Task: estimate the MACE-MPA-0 (machine-learned potential) result for cubic Cu₃Ni [Pm-3m].
Answer: cell volume per atom 11.7 Å³ per atom